Simulation summary

We ran r²SCAN on WCo$_2$ in P6$_3$/mmc and found that its saturation magnetization is 1.10 T and its degree of spin polarisation at the Fermi energy is -25 %.